Calculated properties

According to DFT (LDA), As5Ga2In4P in P3m1, No. 156 (pressure: 4.5 GPa) has a volume of 23.9 Å³ per atom.